Simulation summary

Crystal	Space group	Method	Magnetization M [μB/atom]
NH4CuCl3	P-4m2	r2SCAN	0.00
Cs2Mg3AcF12	R-3m, #166	r2SCAN	0.06